{"compound": "clean Co(0001) surface versus an a-SiO2 surface with 4.1 OH groups per nm²", "system": "initial uptake of tricarbonyl(trimethylenemethane)ruthenium after the inhibitor ethanol (100 Pa; a full layer wherever it stays), precursor partial pressure 10 Pa", "method": "transition-state theory on optB88-vdW//r²SCAN+rVV10 (no better than guessing on published processes)", "remark": "r2SCAN+rVV10 missed its lab check on sticking probabilities; first steps on ideal surfaces, not a film's selectivity; one patch of a glass that a learned potential made; the limits are for a further step that takes 1 s or no time; the reference surface relaxed to a lower form; the slab has a lower form; this approach missed its lab check on selectivity; uptake on Co(0001) is rough", "lower bound on log10 of the ratio of uptake rates, Co(0001) to SiO2, at 250 °C": -11.5, "lower bound on log10 of the ratio of uptake rates, Co(0001) to SiO2, at 350 °C": -9.6, "upper bound on log10 of the uptake-rate ratio, Co(0001) to SiO2, at 250 °C": -9.2, "upper bound on log10 of the uptake-rate ratio, Co(0001) to SiO2, at 350 °C": -5.7}